DFT results

Calculations on YAgTe2 [R-3m] with HSE06 with spin-orbit coupling yield an Eg,dir − Eg (HSE06+SOC) of 0.92 eV and a HSE06 energy gap without minus with spin-orbit interaction of 0.28 eV. Calculations on Zr3SiO8 [#121] with a symmetry test for polarity (on r2SCAN's structure) yield an intrinsic coercive field of 0 MV/cm. With PBEsol, we obtain for the hafnium nickel antimonide Hf3Ni3Sb4 [#220] a compression modulus of 139 GPa. Calculations on Zn8Ge8BiSb15 [#5] with HSEsol yield a formation energy of -0.03 eV per atom. With r²SCAN, we obtain for the nickel titanium oxide NiTi2O5 [#63] a shear modulus G of 74 GPa and an elastic modulus (E) of 196 GPa. Calculations on In2AlAsSe3 [#8] with r2SCAN+rVV10 yield a compression modulus of 38 GPa. With r²SCAN, we obtain for the (011) surface of hafnium zirconium oxide HfZrO [#14] (remark: on (011), with the saddle 0.51 eV below the gas) a NH3 dissociation barrier starting from the gas-phase molecule at the r2SCAN level of 0.00 eV. With r²SCAN, we obtain for potassium auride (KAu) [#221] a magnetization M of 0.00 μB per atom.